Calculated properties

Within HSE06, C3H9Br2ISe in C2/c is found to have a cell volume per atom of 17.5 Å3/atom.